DFT results

According to harmonic transition-state theory on RPBE//rev-vdW-DF2, the reaction Mo(Cp)* → Mo(cyclo[CCHCHCHCH])* + H* on Mo(111) has a log10 of the forward rate constant in s⁻¹ (200 °C) of 0.1, a log10 of the forward rate constant in s⁻¹ (300 °C) of 2.3, a log10 of the forward rate constant in s⁻¹ (400 °C) of 3.9 and a log10 of the backward rate constant in s⁻¹ (300 °C, per site at unit coverages) of 7.0.

According to harmonic transition-state theory on r²SCAN+rVV10//rev-vdW-DF2, the reaction Ti(CH3CH(CH3)O)2* → Ti(CH3CH(CH3)O)* + CH3CH(CH3)O* on Si-terminated C49-TiSi2(021) (axes a < c < b) (remark: the same calculation in rev-vdW-DF2 missed its lab check on barriers; the surface itself rearranges) has a log10 of the forward rate constant in s⁻¹ (200 °C) of 9.1, a log10 of the forward rate constant in s⁻¹ (300 °C) of 9.9 and a log10 of the forward rate constant in s⁻¹ (400 °C) of 10.4.

At the harmonic transition-state theory on r²SCAN+rVV10//rev-vdW-DF2 level, the reaction Ni(EtCp)2* → Ni(cyclo[C(CHCH3)CHCHCHCH])(EtCp)* + H* on Ni-terminated δ-Ni2Si(100) (axes b < a < c) (remark: the same calculation in rev-vdW-DF2 missed its lab check on barriers) shows a log10 of the forward rate constant in s⁻¹ (200 °C) of 7.2, a log10 of the forward rate constant in s⁻¹ (300 °C) of 8.1, a log10 of the forward rate constant in s⁻¹ (400 °C) of 8.8, a log10 of the backward rate constant in s⁻¹ (300 °C, per site at unit coverages) of -15.0 and a log10 of the reaction probability per collision from the gas (300 °C) of 0.0.

According to harmonic transition-state theory on RPBE//rev-vdW-DF2, the step with initial state cyclo[CCCHCHCH]* and final state CCHCHCHC* on Rh (211) has a log10 of the forward rate constant in s⁻¹ (200 °C) of 9.9, a log10 of the forward rate constant in s⁻¹ (300 °C) of 10.5, a log10 of the forward rate constant in s⁻¹ (400 °C) of 10.9 and a log10 of the backward rate constant in s⁻¹ (300 °C) of 1.0.